Simulation summary

SCAN+rVV10 run on CuSnSbSe3 (P21/m) finished: hole eff. mass (directional harmonic avg.) = 0.241 m_0
mBEEF run on CsICl6 (R-3m) finished: hole eff. mass (directional harmonic avg.) = 1.282 m_0
r2SCAN+D3(BJ) run on In4SeS7 (Cm) (remark: doubtful) finished: hole eff. mass (directional harmonic avg.) = 0.660 m_0
DFT-PBEsol run on FrCuO (Cmcm) finished: hole eff. mass (directional harmonic avg.) = 0.774 m_0, VRH shear modulus G = 6.66 GPa, E_Hill = 18.15 GPa, VRH Poisson's ratio = 0.362, longitudinal wave velocity of the polycrystalline aggregate = 2.201 km/s